Crystal & Symmetry & Theory & Remark & Result \\
\hline
HfCrAu6 & P4/mmm & DFT-PBEsol & not the ground state & density of states within about 0.2 eV of the Fermi level 0.621 states/eV per atom; spin polarisation near the Fermi level 2.42 %; largest spin moment on one atom 3.754 μB; magnetocrystalline anisotropy (positive for an easy axis) 0.072 meV/atom; magnetocrystalline anisotropy per volume (positive for an easy axis) 0.664 MJ/m³; orbital moment of the most magnetic element -0.033 μB \\
NbSiSe & P4/nmm & HSEsol & - & calculated band gap 0.00 eV \\